formula; symmetry; case; theory; remark; result
dicobalt hexacarbonyl tert-butylacetylene adsorbed on amorphous Si3N4 with 4.3 NH2 and 4.3 NH per nm²; -; intact molecule, surface coverage 0.43 nm^-2; rev-vdW-DF2//r2SCAN+rVV10; "not checked against measurements; one small patch, and a learned potential made the glass; the surface is metastable, as it has a lower form"; binding energy to the surface (negative if bound) -0.75 eV
tetragonal (P42/nmc) HfO2 with Gd on 3.12% of the cation sites, Sc on 3.12% of the cation sites and compensating vacancies on 1.56% of the O sites; -; stress-free, one quasi-random Hf30GdScO63 cell; DFT (LDA); "not checked against measurements; the tetragonal cell is distorted, and is tetragonal only on average"; "shortest edge length of the pseudo-cubic unit cell 5.015 Å; intermediate pseudocubic lattice parameter 5.042 Å; longest cell edge in the pseudocubic setting 5.103 Å"
SiFCH3* → SiCH3* + F* on the Si-terminated (10-11) surface of hexagonal MoSi2; -; -; r2SCAN+rVV10//rev-vdW-DF2; not checked against measurements; energy change of the surface reaction, each species adsorbed on its own -0.16 eV
gas-phase reaction Ta(OMe)5 + NH3 → Ta(NH2)(OMe)4 + MeOH; -; -; PBE0-D3(BJ); -; "magnitude of the imaginary frequency at the transition state 850 cm^-1; r‡(N···H), breaking 1.354 Å; r‡(Ta···O), breaking 2.256 Å; transition-state O-H bond length (bond being formed) 1.151 Å; transition-state Ta-N bond length (bond being formed) 2.179 Å"
P63mc GaN containing 2.7×10²¹ cm⁻³ of Sn_Ga substitutional defects (6.25% of Ga sites); -; regularly spaced neutral dopants, constrained to the pristine r2SCAN cell, no SO coupling; HSE06 on r2SCAN geometries; this method missed its lab check; "increase in the optical gap ΔEg,opt (undoped host, rigid bands, equal electron density) 2.235 eV; m*_opt (undoped host, rigid bands, same electron concentration) 0.613 m₀; unscreened plasma frequency ħω_p (rigid-band model of the undoped host, same electron density) 2.49 eV"
hydroxylated monoclinic ZrO2(-111), with 4.5 bridging OH per nm²; -; "surface Zr atom (bonded to 6 O, and to O of the adsorbate; 1.6 Å below the adsorbate-free surface's top heavy atom) beside intact adsorbed Mo(CO)6, coverage 0.75 per nm²"; PBEsol ΔSCF on r2SCAN+rVV10 geometries; "its lab check passed, but had no case like this; less sure for a transition metal in a compound"; Zr 3d5/2 CLS relative to the substrate component -0.18 eV
monoclinic Ga2O3; -; point defect v_Ga, charge -1, spin 1, on the Ga site with 4 O at a mean 1.84 Å, about C2h symmetry, nucleus: O with 4 Ga at 1.88 to 2.10 Å, 2.74 Å from the atom with the most spin, mean of 4 alike; DFT-HSE06; -; "isotropic hyperfine interaction with the oxygen-17 nucleus -2.22 MHz; anisotropic part b of the ¹⁷O hyperfine interaction (A∥ = a_iso + 2b) -2.38 MHz; CQ(¹⁷O) -2.28 MHz; EFG asymmetry parameter η 0.40; Voronoi atomic spin population ρ 0.024 electrons; site-projected net spin of s character (PAW sphere) 0.001 electrons"
free pair of neutral magnesium and aluminum atoms; -; lowest electronic state found, head-on collision, vs. center-of-mass energy; scalar-relativistic r2SCAN; not checked against measurements; "classical turning point at 1 eV 2.108 Å; classical turning point at 3 eV 1.852 Å; classical turning point at 10 eV 1.469 Å; classical turning point at 30 eV 1.099 Å; classical turning point at 100 eV 0.801 Å; classical turning point at 300 eV 0.587 Å"
zinc-blende SiGe; -; point defect Cu_Si, an ordered alloy, charge 0, spin 1/2, about Cs symmetry, nucleus: Ge with 1 Cu at 2.39 Å and 3 Si at 2.39 to 2.40 Å, with the most spin; r2SCAN on HSE06 geometries; "not the lowest state that a search found; not HSE06's ground state; probably depends on the cell's size; a mean over unlike nuclei or directions; sensitive to the k-mesh; rough, as it's sensitive to the k-mesh; the isotropic part lacks core polarization"; "isotropic ⁷³Ge hyperfine constant -50.8 MHz; ⁷³Ge anisotropic hf coupling A_aniso (A∥ = A_iso + 2A_aniso) -10.6 MHz"
gaseous InMe2(NC4H8); -; name: dimethyl(pyrrolidino)indium; PBE0-D3(BJ)//ωB97X-D3(BJ); not checked against measurements; "IP_vert 7.24 eV; adiabatic ionization energy 6.56 eV; EA_ad 0.36 eV; vertical detachment energy of the anion 1.09 eV"
bare α-Al2O3(0001); -; reaction MoF6 → MoF5* + F* (dissociative adsorption), 1.37 nm² cell; RPBE//r2SCAN+rVV10; "r2SCAN+rVV10 missed its lab check on barriers; a barrierless path may exist; a lower path may exist; the path was followed in a higher electronic state; the saddle covers only part of the step; the saddle may be that of another motion"; relative energy of the transition state (zero = separated reactants) 0.24 eV
180° polarization domain wall on the (010) plane of orthorhombic Zr0.821Ce0.179O2 (space group No. 29, Pca2_1); -; tetragonal pattern flipped at the wall, polar layers unshifted, local structure as in the Pbca phase, one random solid-solution snapshot, N = 168 sites; r2SCAN+rVV10; -; "single-domain lattice parameter a 5.316 Å; lattice constant b (of a single domain) 5.136 Å; lattice parameter c of a single domain 5.169 Å"
SiF3I on the Si-terminated (110) surface of Mo3Si; -; -; detailed balance with unit sticking on rev-vdW-DF2; this method missed its lab check on binding energies; "log10 k_des(200 °C) in s⁻¹ 11.5; log10 k_des(300 °C) in s⁻¹ 12.2; log10 k_des(400 °C) in s⁻¹ 12.7"
amorphous indium gallium zinc oxide with an atomic ratio of In:Ga:Zn = 1:3:2; -; "In atom (with a share of the trapped electrons; neighbours O at 2.07, 2.18, 2.26 and 2.29 Å; nearest metal Ga at 2.70 Å; 1.71 Å from the defect) at an O vacancy (charge 0; the missing O was bonded to 2 In and 1 Ga; nearest metals Ga at 1.6 Å, In at 1.7 Å, In at 2.2 Å, Zn at 2.7 Å and Ga at 2.7 Å)"; DFT-r2SCAN; "such values missed their lab check, which had only other elements; a learned potential made the glass"; "indium-115 quadrupolar coupling C_Q 386 MHz; EFG asymmetry parameter η 0.36"
SiMe3(OMe) adsorbed on bare θ-TaN(0001), ending in Ta; -; intact molecule, surface coverage 1.12 nm^-2; r2SCAN+rVV10; "the surface is metastable, as it has a lower form; at best metastable, as a reacted form is lower in r2SCAN+rVV10"; "shortest adsorbate–surface C–Ta distance 2.64 Å; shortest adsorbate–surface O–Ta distance 2.15 Å; shortest adsorbate–surface H–Ta distance 2.05 Å; largest Δr(Si–O) upon adsorption 0.069 Å; largest Δr(Si–C) upon adsorption 0.050 Å; largest Δr(C–H) upon adsorption 0.049 Å"
W(110) (clean surface); -; "reaction Zr(NMe2)4 → C8H23N4Zr* + H* (by C-H scission; Zr(NMe2)4 = tetrakis(dimethylamido)zirconium) at a full inhibitor layer of acetic acid (bound by AcOH → C2H3O2* + ½ H2; 7.4 per nm²), less one molecule per cell,, 1.48 nm² periodic slab model"; optB88-vdW//r2SCAN+rVV10; "not checked against measurements; a product has no bond to the surface, and might desorb"; ΔE_rxn (separated reactants → adsorbed products) 0.47 eV
alpha-quartz SiO2; P3221; Zr_Si-O_i, charge +2, spin 1, about C1 symmetry, nucleus: O with 2 Si at 1.57 to 1.65 Å, 3.31 Å from the atom with the most spin; r2SCAN on HSE06 geometries; -; "CQ(¹⁷O) -4.92 MHz; Voronoi atomic spin population ρ 0.016 electrons"
otherwise clean silicon (001) surface with 2×1 periodicity and a single carbon atom immediately below the reaction site; -; reaction Cl* + H* → HCl(g) (recombinative desorption) at neighbouring atoms of two dimers in one row (Si-Cl and Si-H), 2.36 nm² simulation cell; transition-state theory on r2SCAN+rVV10; "this method missed its lab check on barriers; a bare dimer is flat rather than buckled in some state; a state with two lone dangling bonds may have a lower, spin-polarized form; the products lie above the transition state"; "base-10 logarithm of the barrier-crossing rate constant in s⁻¹ at 400 °C -7.4; base-10 logarithm of the barrier-crossing rate constant in s⁻¹ at 600 °C -2.6; base-10 logarithm of the barrier-crossing rate constant in s⁻¹ at 800 °C 0.4; base-10 logarithm of the barrier-crossing rate constant in s⁻¹ at 1000 °C 2.4"
Al7BN8; Cm; Mo on B's site, an ordered alloy; DD-RSH-CAM; less sure for a partly filled d or f shell; "(-1/0) CTL above the VBM 4.22 eV; (-1/0) CTL below the CBM 1.70 eV"
gaseous HfF2(NH3); -; name: amminedifluorohafnium; r2SCAN-D4//ωB97X-D3(BJ); "not checked against measurements; the spin-orbit correction may lower a closed shell slightly too much"; "IP_vert 6.23 eV; adiabatic ionization energy 5.80 eV; vertical electron affinity EA_v 0.34 eV; adiabatic EA (anion relaxes to weakly associated fragments) 0.11 eV"
cubic Y2O3; -; point defect Sn_Y, site 8a, first coordination shell 6 × O, average site–O distance 2.28 Å; DD-RSH-CAM; this method missed its lab check; q_max (stable charge states) 1 e
c-In2O3; -; F_i-H_i, +1 charge state, S = 1/2, symmetry close to C1; DFT-HSE06; the defect's images may have set the spin's place; "net unpaired spin on all fluorine atoms combined 0.02 electrons; net unpaired spin on all hydrogen atoms combined 0.00 electrons; net unpaired spin on all indium atoms combined -0.03 electrons; net unpaired spin on all oxygen atoms combined 1.01 electrons"
diamond cubic Si; Fd-3m; interstitial Cl, in its lowest form at each charge; DFT-HSE06; -; "P_min (q = +1, EF at VBM), lowest principal value of the elastic dipole tensor Pij (P > 0 for expansion) 5.0 eV; middle eigenvalue of the elastic dipole tensor, charge state +1, EF at the valence band maximum (positive for lattice expansion) 6.3 eV; largest principal value of the elastic dipole tensor in charge state +1 with the Fermi level at the VBM (positive for lattice expansion) 26.4 eV"
glassy InGaZnO4; -; "O atom (neighbours Ga at 1.95 Å (which has 5 O), Zn at 2.01 Å (5 O), Zn at 2.06 Å (3 O), Zn at 2.07 Å (4 O), In at 2.42 Å (6 O); 2.46 Å from the defect) at an O vacancy holding two H (charge +1; as two H on metals; the missing O was bonded to 1 Ga and 3 Zn; nearest metals Zn at 1.8 Å, Zn at 1.9 Å, Zn at 2.6 Å, Ga at 3.1 Å and In at 3.4 Å)"; HSE06 on r2SCAN geometries; "a learned potential made the glass; the structure isn't a minimum in HSE06; this form is never the stable one in HSE06"; "spin-up minus spin-down s-electron count in the atomic PAW sphere 0.005 electrons; p-electron spin moment of the atom within its PAW sphere 0.113 electrons"